Simulation summary

HfTa2V3C6 (P4/mmm) by GGA-PBEsol → volume 10.2 Å3/atom
Au3PdN (Pm-3m, #221) by OFR2 → DOS within ~0.2 eV of EF 0.176 states/eV per atom